Compound; Space group; Case; Method; Remark; Result
amorphous In-Ga-Zn-O (In:Ga:Zn = 1:3:6); -; "Ga atom (neighbours O at 1.85, 1.86, 1.87 and 1.91 Å; nearest metal Zn at 2.83 Å; 4.55 Å from the defect) at an O vacancy (charge +1; the missing O was bonded to 1 In, 1 Ga and 2 Zn; nearest metals Zn at 1.8 Å, Zn at 1.9 Å, Ga at 2.3 Å, In at 2.5 Å and Zn at 2.8 Å)"; LAK on r2SCAN geometries; "a learned potential made the glass; this form is never the stable one in HSE06"; "local s spin magnetization inside the PAW sphere 0.002 electrons; atomic p spin population (PAW sphere) 0.002 electrons; spin-up minus spin-down d occupation in the atom's PAW sphere 0.000 electrons"
Ru(acac)3* + O* → Ru(CH₃C(O)CHC(CH₂)O)(acac)2* + OH* on Ru(101̄5); -; acac: acetylacetonate; harmonic transition-state theory on r2SCAN+rVV10//rev-vdW-DF2; the same calculation in rev-vdW-DF2 missed its lab check on barriers; "log10 k_fwd (s⁻¹ per site, unit coverages) at 200 °C 2.6; log10 k_fwd (s⁻¹ per site, unit coverages) at 300 °C 4.1; log10 k_fwd (s⁻¹ per site, unit coverages) at 400 °C 5.1; log10 of the reverse rate constant in s⁻¹ at 300 °C, per site at unit coverages -0.4"
a 5-atom Rh cluster on bare RuAl(110); -; unreacted with the surface; PBEsol; "the same calculation in r2SCAN+rVV10 missed its lab check; a larger cell may hold a lower, longer shape"; energy of the heaped or upright form less the flat-lying form 1.26 eV
B1 magnesia; -; Sr substituting for Mg, in the growth that favours it most, with chemical potentials relative to the elements of -0.08 eV for Sr and -0.11 eV for Mg; r2SCAN with HSE06 band edges + a polaron self-interaction correction; not checked against measurements; defect formation energy ΔH_D,q (q = +1, E_F = E_V) 2.27 eV
InGaZnO₄ in the amorphous phase; -; "In atom (with a share of the trapped electrons; neighbours O at 2.08, 2.09 and 2.20 Å; nearest metal In at 2.75 Å; 2.76 Å from the defect) at interstitial H (charge -1; as a hydroxyl; nearest metals Zn at 2.4 Å, Ga at 2.4 Å, Zn at 2.5 Å, In at 2.7 Å and In at 2.8 Å)"; HSE06 ΔSCF on r2SCAN geometries; "not checked against measurements; a learned potential made the glass; metals trap two of the electrons, and in HSE06 such forms are almost never as stable as charge +1; without the cell's charged background, about 0.2 eV higher per unit of positive charge"; In 3d chemical shift in binding energy, referenced to the average of all In sites in the defect-free film -0.31 eV
beta-silicon carbide; -; Ti interstitial defect, charge +4, no free-carrier scattering, 1e20 defects/cm³; HSE06 (partly with r2SCAN force constants) + T-matrix and Boltzmann transport; "the same calculation in r2SCAN missed its lab check on dopants that give free carriers; the defect's scattering is probably a little low; may not be converged in the phonon mesh; from a small supercell, whose images affect the defect strongly"; "300 K lattice thermal conductivity with phonon MFPs boundary-limited to 20 nm 25.7 W/m·K; 300 K lattice thermal conductivity with phonon MFPs boundary-limited to 100 nm 52.6 W/m·K; 300 K lattice thermal conductivity with phonon MFPs boundary-limited to 1000 nm 100 W/m·K"
C; Fd-3m; N on C's site, charge 0, spin 1/2, about C3v symmetry, nucleus: C with 4 C at 1.48 to 1.54 Å, 1.48 Å from the atom with the most spin, mean of 3 alike; r2SCAN on HSE06 geometries; in a test radical the isotropic part was over 25% off the all-electron value; "A_iso(¹³C) -25.6 MHz; anisotropic ¹³C HFC A_aniso (A∥ = A_iso + 2A_aniso) 0.89 MHz"
W_2 on O-terminated TiN(111), O filling every site of the next N layer; -; unreacted with the surface; RPBE; "the same calculation in r2SCAN+rVV10 missed its lab check; rests on an intact structure that is metastable against reacting with the surface; an idealized termination"; energy of the heaped or upright form less the flat-lying form 0.45 eV
BH2N(C(CH3)(NCH(CH3)2))(CH(CH3)2) adsorbed on Co(0001); -; -; r2SCAN+rVV10//rev-vdW-DF2; the same calculation in rev-vdW-DF2 missed its lab check; "ΔE_ads (negative for stable adsorption) -2.66 eV; E_f (vs. BH₃(g), NH₃(g), CH₄(g), H₂(g)) 3.54 eV"
a-Ta₂O₅ between two TiN(001) contacts; -; "O atom (bonded to 2 Ta at 1.93 to 2.17 Å and 1 Ti at 2.21 Å; 2.2 Å into the amorphous Ta2O5 from the electrode's outer plane) in a stack"; r2SCAN ΔSCF; "atoms' shifts narrowly missed their lab check; one small model of the interface; the oxide's binding energies are probably too high"; O 1s binding energy relative to the Fermi level, calibrated to one measured line 531.08 eV
zincblende gallium(III) arsenide; -; gallium–arsenic divacancy, charge +1, spin 1/2, about Cs symmetry, nucleus: Ga with 4 As at 2.45 to 2.47 Å, 2.45 Å from the atom with the most spin; r2SCAN on HSE06 geometries; "sensitive to the k-mesh; the isotropic part lacks core polarization; in a test radical the isotropic part was over 25% off the all-electron value"; "isotropic hf interaction constant a of ⁶⁹Ga -37.6 MHz; anisotropic part (A∥ − a_iso)/2 of the ⁶⁹Ga hyperfine interaction 2.45 MHz"
vacancy-compensated Ca-doped Pca2₁ HfO₂, Ca on 3.12% of cation sites and vacancies on 1.56% of O sites; -; (001) film at +1% biaxial strain, one quasi-random Hf31CaO63 cell, single domain, axis 1 the long one and 3 along the polarization as counted from fluorite; r2SCAN; not checked against measurements; "elastic modulus C44 88 GPa; elastic modulus C55 75 GPa; elastic modulus C66 113 GPa"